Calculated properties

DFT (r2SCAN) predicts that the (001) surface of tetragonal Ba$_2$VO$_4$ (I4/mmm, No. 139) (thickness t = 6.6 Å) has a surface energy of 0.4 J/m².
HISS+SOC predicts that the (11-20) surface of MgCdSTe (R3m) (6.5 Å film) has a computed smallest direct gap of 2.831 eV.
hybrid DFT (HSE06) predicts that the (001) surface of monoclinic Pt$_3$Cu$_4$ (C2/m, No. 12) (thickness t = 12.2 Å) has a computed band gap of 0.0 eV.
DFT (PBEsol) gives triclinic Ga$_4$Al$_2$PSb$_3$As$_2$ (P1, No. 1) a volume of 25 Å³ per atom.